DFT results

Cs₂KI₃ (space group P3̄m1), (112̄0) face, 7.9 Å thin film by HSE06 => mean distance to the nearest neighbour 3.671 Å, distance between the film's outermost nuclei 5.553 Å, shortest distance between two atoms 3.497 Å
TiTaMo4 (space group Cmmm), (010) surface, 4.8 Å film by r²SCAN => mean distance to the nearest neighbour 2.626 Å, distance between the film's outermost nuclei 2.763 Å, shortest distance between two atoms 2.626 Å
In₂SnO₅ (space group Cmcm), (001) face, 10.5 Å thin film by HSE06 => mean distance to the nearest neighbour 2.046 Å, distance between the film's outermost nuclei 8.513 Å, shortest distance between two atoms 1.945 Å
TaSiC2 (space group Cm), (010) surface, 6.5 Å film by r²SCAN => mean distance to the nearest neighbour 1.878 Å, distance between the film's outermost nuclei 5.099 Å, shortest distance between two atoms 1.778 Å
ScGaAl₂O₆ (space group P3̄m1), (101̄0) face, 8.2 Å thin film by r²SCAN => mean distance to the nearest neighbour 1.857 Å, distance between the film's outermost nuclei 7.699 Å, shortest distance between two atoms 1.722 Å
Sr₆RhGa₂ (space group P6̄2m), (101̄0) face, 15.3 Å thin film by r²SCAN => mean distance to the nearest neighbour 3.192 Å, distance between the film's outermost nuclei 15.27 Å, shortest distance between two atoms 2.996 Å
Ti₂MoAu (space group P4/mmm), (110) face, 9.1 Å thin film by r²SCAN => mean distance to the nearest neighbour 2.643 Å, distance between the film's outermost nuclei 6.730 Å, shortest distance between two atoms 2.583 Å
NiCu₂Sn₄ (space group C2/m), (010) face, 10.3 Å thin film by r²SCAN => mean distance to the nearest neighbour 2.559 Å, distance between the film's outermost nuclei 8.370 Å, shortest distance between two atoms 2.503 Å
Mg₅Au₃ (space group I4/mcm), (100) face, 10.6 Å thin film by r²SCAN => mean distance to the nearest neighbour 2.725 Å, distance between the film's outermost nuclei 9.866 Å, shortest distance between two atoms 2.663 Å
Fe (elemental iron) (space group Fm3̄m), (111) face, 9.8 Å thin film by PBEsol (remark: doubtful) => mean distance to the nearest neighbour 2.375 Å, distance between the film's outermost nuclei 7.806 Å, shortest distance between two atoms 2.367 Å
TiV5 (space group C2/m), (110) surface, 10.9 Å film by r²SCAN => mean distance to the nearest neighbour 2.418 Å, distance between the film's outermost nuclei 9.247 Å, shortest distance between two atoms 2.305 Å
Ba₂Mn₃As₂O₂ (space group I4/mmm), (100) face, 5.9 Å thin film by PBEsol (remark: not the ground state) => mean distance to the nearest neighbour 2.287 Å, distance between the film's outermost nuclei 4.050 Å, shortest distance between two atoms 1.953 Å
Bi₂Sb₂STe₅ (space group Cm), two-dimensional (2D) nanosheet, thickness 1 layer by r2SCAN+D3(BJ) => mean distance to the nearest neighbour 2.940 Å, height between the outermost atoms 7.487 Å, lattice constant a 4.251 Å, lattice constant b 7.370 Å
SrMg₂Zn₂In₂ (space group R3̄m), (112̄0) face, 9.2 Å thin film by r²SCAN => mean distance to the nearest neighbour 2.834 Å, distance between the film's outermost nuclei 7.112 Å, shortest distance between two atoms 2.563 Å
BiInO₃ (bismuth indate) (space group Pnma), (001) face, 11.2 Å thin film by HSE06 => mean distance to the nearest neighbour 2.094 Å, distance between the film's outermost nuclei 10.43 Å, shortest distance between two atoms 2.043 Å
Ti₂Rh₄Ni₂B (space group I4/mmm), (101) face, 8.8 Å thin film by r²SCAN => mean distance to the nearest neighbour 2.110 Å, distance between the film's outermost nuclei 6.682 Å, shortest distance between two atoms 1.907 Å
YTi₂Co₂ (space group I4/mmm), (100) face, 4.1 Å thin film by r²SCAN => mean distance to the nearest neighbour 2.264 Å, distance between the film's outermost nuclei 3.025 Å, shortest distance between two atoms 2.112 Å
YCu₄Zn₂ (space group I4/mmm), (100) face, 6.4 Å thin film by r²SCAN => mean distance to the nearest neighbour 2.457 Å, distance between the film's outermost nuclei 5.369 Å, shortest distance between two atoms 2.369 Å
CrGe (chromium monogermanide), (101̄0) surface slab, t ≈ 12 Å, outermost Ge atoms replaced with Ga by PBEsol => mean distance to the nearest neighbour 2.402 Å, height between the outermost atoms 9.786 Å, distance from a replaced site to the nearest atom of the rest of the film 2.479 Å
MgSnN₂ (magnesium tin nitride) (space group Pna2₁), (100) face, 8.9 Å thin film by HSE06 => mean distance to the nearest neighbour 1.996 Å, distance between the film's outermost nuclei 6.901 Å, shortest distance between two atoms 1.958 Å
Ba₂AuO₂I (space group R3̄m), (112̄0) face, 8.7 Å thin film by HSE06 => mean distance to the nearest neighbour 2.394 Å, distance between the film's outermost nuclei 7.302 Å, shortest distance between two atoms 1.986 Å
ordered MgS₀.₅Se₀.₅ (space group Pmmn), (100) face, 7.5 Å thin film by r²SCAN => mean distance to the nearest neighbour 2.466 Å, distance between the film's outermost nuclei 6.049 Å, shortest distance between two atoms 2.418 Å
WNi2Cu (space group P4/mmm), (110) surface, 5.6 Å film by r²SCAN => mean distance to the nearest neighbour 2.485 Å, distance between the film's outermost nuclei 3.670 Å, shortest distance between two atoms 2.467 Å
Au₃Cu₇ (space group C2/m), (100) face, 13.3 Å thin film by r²SCAN => mean distance to the nearest neighbour 2.594 Å, distance between the film's outermost nuclei 11.83 Å, shortest distance between two atoms 2.573 Å